First-principles data

When the reaction HfCl4* → HfCl4(g) at the added Hf atom (originally bonded to 6 F) on HfF4(100) with a single extra HfF4 formula unit (1.52 nm² supercell) is calculated with ωB97M-V//r²SCAN+rVV10 (remark: not checked against measurements; a state may be metastable), the desorption energy of the etch product is 1.77 eV.
We ran rev-vdW-DF2//r²SCAN+rVV10 on the reaction Al* + 3 F* → Al vacancy + AlF3(g) at a top Al atom (originally bonded to 5 F) on fivefold-coordinated site on the α-AlF3 (01-12) surface (1.92 nm² supercell) (remark: not checked against measurements) and found that its desorption energy of the etch product is 4.76 eV.